First-principles data

ScAuGa in No. 62 was studied in AM05 (remark: doubtful: it includes the strain energy of another functional's geometry), where its E_f equals -0.77 eV per atom.
Within r2SCAN, a sheet of MgSn3O4 in C2/m (1 layer) (remark: doubtful: it includes the strain energy of another functional's geometry) is found to have an E_f of -1.66 eV per atom.
NiZnGa in No. 131 was studied in LAK, where its E_f equals -0.25 eV per atom.
Within r2SCAN, BaFeTeO6 in No. 149 is found to have an E_f of -1.78 eV per atom.